Calculated properties

With PBEsol with a finer k-mesh on r²SCAN+rVV10 geometries, we obtain for a short-circuited Ru(0001)/HfO2(111)/Ru(0001) capacitor with a polar Pca2_1 film (6 cation planes thick, hcp Ru strained to fit the film, abrupt single-domain model, polarization counted from cubic fluorite, with 1/2 F added for each outermost cation at its top interface, polarized toward the top interface) (remark: not checked against measurements; includes any change in the interface's reconstruction) an energy change from the stoichiometric interface (relative to F2 at 0 K, uncorrected) of -3.37 eV per F added.
With spin-polarized r²SCAN+rVV10 on geometries relaxed without spin, we obtain for a short-circuited TaN(111)/Hf0.5Zr0.5O2(001)/TaN(111) capacitor with a polar Pca2_1 film and Ta-terminated electrodes (8 cation layers thick, ordered alloy, rock-salt TaN strained to match the film, abrupt interfaces, single domain, polarization referenced to cubic fluorite, 1/2 extra F per outermost cation at the top interface, polarization pointing away from that interface) (remark: not checked against measurements; an electrode reconstructed; an electrode reconstructed in the reference capacitor; includes any change in the interface's reconstruction) an energy change from the stoichiometric interface (relative to F2 at 0 K, uncorrected) of -4.29 eV per F added.